When CdGe$_3$Br$_8$ [R$\bar{3}$m] is calculated with r2SCAN+rVV10, the CBM effective mass is 0.46 m₀. We ran DFT (r2SCAN) on LaNb$_2$Os$_2$ [I4/mmm] and found that its Fermi-level density of states is 0.62 per eV per atom. We ran r2SCAN+rVV10 on C$_5$H$_3$ClCuNS [P2$_1$/c] and found that its CBM effective mass is 3.70 m₀. We ran DFT (r2SCAN) on Sc$_3$NiPd$_2$Al$_3$ [P$\bar{6}$2m] and found that its Fermi-level density of states is 0.69 per eV per atom. We ran hybrid DFT (HSE06) on Gd4O4(BO3)Cl [P21/c] and found that its calculated VBM–CBM gap is 6.14 eV. We ran DFT (r2SCAN) on Ba$_2$Zn$_3$In$_4$Sn [P$\bar{4}$m2] and found that its ε$_2$ at 3 eV excluding the intraband (Drude) term is 14 and its ε$_2$ at 5 eV excluding the intraband (Drude) term is 4.9. When Pd2TbGe2 [I4/mmm] is calculated with DFT (r2SCAN), the average Bader charge of Tb is 1.68 e, the average Bader charge of Pd is -0.61 e and the average Bader charge of Ge is -0.23 e. We ran DFT (r2SCAN) on YHfAl$_4$ [F$\bar{4}$3m] and found that its average Bader charge of Y is 1.39 e, its average Bader charge of Hf is 0.85 e and its average Bader charge of Al is -0.56 e. When Ca$_2$VO$_3$ [Immm] is calculated with r2SCAN+U shifted to the HSE06 gap, the refractive index extrapolated to infinite wavelength is 2.01, the high-frequency relative permittivity is 4.03, the n(589 nm) is 2.06, the optical birefringence (λ → ∞) is 0.015, the refractive-index anisotropy at 589 nm is 0.018 and the constringence is 23. When BaPbTc2O8 [C2/m] is calculated with DFT (r2SCAN), the magnitude of the spin contribution to the technetium magnetic moment in the presence of SOC is 0.40 Bohr magnetons. When Cs2BeSe2 [Cmmm] is calculated with r2SCAN+rVV10, the average Bader volume per Cs atom is 38.3 Å³, the average Bader volume per Be atom is 3.4 Å³ and the average Bader volume per Se atom is 48.5 Å³. When zircon DyVO$_4$ is calculated with DFT (r2SCAN), the zz component of the V electric-field-gradient tensor in its principal axis system is -4.14 ×10²¹ V/m², the (V$_{xx}$ − V$_{yy}$)/V$_{zz}$ at the V site is 0.00, the absolute value of the nuclear quadrupole coupling constant of vanadium is 5.21 MHz, the highest zero-field quadrupole resonance frequency of the V nuclei is 1.12 MHz, the zz component of the O electric-field-gradient tensor in its principal axis system is 1.93 ×10²¹ V/m² and the (V$_{xx}$ − V$_{yy}$)/V$_{zz}$ at the O site is 0.71.